Computed values

| crystal | symmetry | method | result |
|---|---|---|---|
| BaSrCaMgSi2O8 | P3m1 | NEVPT2 | Ni²⁺ ³T_2 absorption band energy 1.07 eV; d–d excitation energy to the ³T_1(F) state of nickel(II) 1.81 eV; E(³T_1(P)) of Ni²⁺ 3.40 eV |
| orthorhombic Rh-In-Al-Sn compound Rh<sub>6</sub>InAl<sub>4</sub>Sn | No. 47 | r2SCAN | V/N 14.3 Å3/atom |
| hexagonal potassium copper selenide KCuSe | No. 194 | r2SCAN | formation energy from the elements -0.81 eV atom⁻¹ |
| tetragonal rubidium zinc arsenide RbZn<sub>4</sub>As<sub>3</sub> | No. 123 | r2SCAN+rVV10 | bulk modulus 41 GPa |